{"formula": "Sb₂SSeTe", "sg": "C2/m, No. 12", "case": "free-standing 2D crystal, 3 layers", "xc": "HSE06+D3(BJ)", "EA [eV]": 4.65}
{"formula": "InCdAsS (11-20) surface", "sg": "R3m, No. 160", "case": "10.6 Å film", "xc": "r2SCAN+SOC", "EA [eV]": 4.13}
{"formula": "ferroelectric orthorhombic ZrO₂ (110) surface", "case": "10.9 Å film", "expt.": "ZrO2 (phase not stated): electron affinity 2.5 eV", "xc": "r2SCAN+D3(BJ)-ATM", "EA [eV]": 1.83}
{"formula": "TiHf₂SiC₄ (11-20) surface", "sg": "P3m1, No. 156", "case": "6.8 Å film", "xc": "r2SCAN+D3(BJ)+SOC", "EA [eV]": 2.70}
{"formula": "OsK₂Cs₂O₄ (010) surface", "sg": "C2/m, No. 12", "case": "6.4 Å film", "xc": "HISS", "EA [eV]": 0.87}
{"formula": "TlLiSe₂ (110) surface", "sg": "I-42d, No. 122", "case": "6.3 Å film", "xc": "WC", "EA [eV]": 4.40}
{"formula": "PbTe2", "sg": "Pnnm", "case": "(001) surface, 9.5 Å film", "xc": "HSE06", "EA [eV]": 3.63}
{"formula": "HgBeS₂ (010) surface", "sg": "Pmn2₁, No. 31", "case": "15.3 Å film", "xc": "HSE06", "EA [eV]": 3.81}